First-principles data

In the lab, unstrained PdMn (P4/mmm) shows an ordered moment of 4.4 μB (for Mn, neutron diffraction). When CsCl-type PdMn (+5.4% shear strain between [110] and [001]) is calculated with DFT-PBEsol (remark: not the ground state), the density of states within about 0.2 eV of the Fermi level is 0.589 states/eV per atom, the spin polarisation near the Fermi level is -54.48 %, the largest spin moment on one atom is 3.925 μB, the energy relative to the unstrained cell is 12.49 meV/atom and the shear stress is 5.093 GPa. When SnSrSSe in Pmm2 is calculated with DFT-PBEsol, the elastic Debye temperature is 234.6 K. When Be4Se3O in P-43m (-2% uniaxial strain along [110]) is calculated with SOGGA11-X, the calculated band gap is 4.29 eV. When AlTa4Ge in I422 is calculated with DFT-PBEsol, the volume is 16.6 Å³/atom. When Al6GaAs5P2 in R3m is calculated with PET-MAD-S 1.6 (machine-learned potential) (remark: without LO-TO splitting), the highest zone-center phonon is 440 cm-1. We ran DFT (r2SCAN) on NaInSe2 in P-3m1 and found that its mean electronic relative permittivity is 6.533 and its long-wavelength refractive index (mean over directions) is 2.556. When Ag2AuMg4 in R-3m is calculated with DFT-PBEsol (remark: without LO-TO splitting), the highest zone-center phonon is 267 cm-1. When Mg2SrP2 in P-3m1 (+2.4% uniaxial strain along [0001], other dimensions held) is calculated with hybrid DFT (HSE06), the calculated band gap is 2.15 eV. We ran TM on TiFe2Co2Au in Imm2 (remark: doubtful: it includes the strain energy of another functional's geometry) and found that its energy of mixing from TiCo4Au and TiFe4Au in the F-43m structure is -38.01 meV/atom. When B2 HfNi in Pm-3m is calculated with DFT (LDA), the density of states within about 0.2 eV of the Fermi level is 0.881 states/eV per atom and the mean Fermi velocity is 5.036 10⁵ m/s. When Ni2TiSi in P63/mmc is calculated with DFT-PBEsol, the volume is 12.2 Å³/atom. When hexagonal HfB2 (+0.75% biaxial strain in the (10-10) plane) is calculated with PET-MAD-S 1.6 (machine-learned potential), the lowest optical phonon at the zone centre (negative if imaginary) is 409.5 cm⁻¹. When InTlCs2Cl4 in P2/m is calculated with DFT (r2SCAN), the calculated band gap is 3.14 eV. We ran hybrid DFT (HSE06) on GaBNAs in P3m1 and found that its calculated band gap is 0.37 eV. When Au5Ta in P-62m is calculated with PET-MAD-S 1.6 (machine-learned potential), the elastic constant C44 is 35.32 GPa, the Poisson's ratio (Hill average) is 0.373, the longitudinal speed of sound in a polycrystal is 3.397 km/s, the transverse speed of sound in a polycrystal is 1.529 km/s and the elastic Debye temperature is 198.0 K. We ran TASK on ordered Ga0.8Al0.2P0.8Sb0.2 in Imm2 (-2% biaxial strain in the (001) plane) and found that its calculated band gap is 1.17 eV. When Hg2CuAs2O8 in P-1 is calculated with DFT (r2SCAN) (remark: doubtful: two programs disagree under PBEsol), the electron effective mass is 0.55 m_e. When CdGdNiGe2 in F222 is calculated with DFT-PBEsol, the magnetic moment is 1.39 μB/atom. When NiPdGeSi in Pmn21 is calculated with SCAN (remark: doubtful), the density of states within about 0.2 eV of the Fermi level is 0.254 states/eV per atom. When ordered Mg0.5Zn0.5Se0.75Te0.25 in C2 is calculated with DFT (r2SCAN) (remark: without LO-TO splitting), the highest zone-center phonon is 291 cm-1. We ran DFT (r2SCAN) on Al2O3 in Cmc21 (+3% biaxial strain in the (001) plane, other dimensions held) and found that its energy relative to the unstrained cell is 20.46 meV/atom and its mean in-plane stress, positive in tension is 8.558 GPa. When MoWB in Cmcm is calculated with DFT (r2SCAN), the resistivity at 300 K is 14.9 μΩ cm. When Zn2Ag2Eu in I4/mmm (on the lattice of CaAg2Zn2) is calculated with LDA+U+SOC, the magnetic moment is 1.43 μB/atom. We ran DFT-PBEsol on Al2Ga4PSb5 in P3m1 and found that its formation energy is -0.12 eV/atom. We ran PET-MAD-S 1.6 (machine-learned potential) on ScTa5 in P-62m (remark: without LO-TO splitting) and found that its highest zone-center phonon is 231 cm-1. When ordered TiGa0.5Al1.5 in R-3m is calculated with PET-MAD-S 1.6 (machine-learned potential), the elastic constant C44 is 88.46 GPa, the Poisson's ratio (Hill average) is 0.170, the longitudinal speed of sound in a polycrystal is 7.218 km/s, the transverse speed of sound in a polycrystal is 4.554 km/s and the elastic Debye temperature is 597.9 K. When Ba2SrTeO6 in R-3 is calculated with DFT (LDA), the formation energy is -2.71 eV/atom. When CuCrTe4 in P2/m (-1.5% biaxial strain in the (100) plane) is calculated with DFT (r2SCAN), the volume is 26.4 Å³/atom. When In2LiAgSe4 in I-4 is calculated with WC, the calculated band gap is 0.75 eV. When Al2NiSc in Cmcm is calculated with PET-OMAD-S (machine-learned potential), the bulk modulus is 103 GPa. When Ga3InNP2As in Pmm2 (+1.5% biaxial strain in the (001) plane) is calculated with hybrid DFT (HSE06), the calculated band gap is 0.72 eV. When AlRuBa2O6 in Fm-3m (+3% shear strain between [110] and [001]) is calculated with DFT-PBEsol (remark: not the ground state), the magnetic moment is 0.28 μB/atom.